First-principles data

| Formula | Space group | Case | Theory | Electronic DOS in a window of about ±0.4 eV centered on the Fermi energy [states/eV per atom] |
|---|---|---|---|---|
| SrCo₂GeP | Fmm2, orthorhombic | ordered, space group I4mm | LDA | 0.653 |